DFT results

Q: What does r2SCAN+rVV10 give for face-centered cubic Pt (111) on monoclinic HgCdO₂ (100), lattice match 2?
A: The shortest film–substrate distance is 2.06 Å and the interfacial dipole energy is 0.909 eV.

Q: What does r2SCAN+rVV10 give for B2 TbZn (100) on tetragonal Ba₂HfS₄ (001)?
A: The shortest film–substrate distance is 3.12 Å and the interfacial dipole energy is 1.10 eV.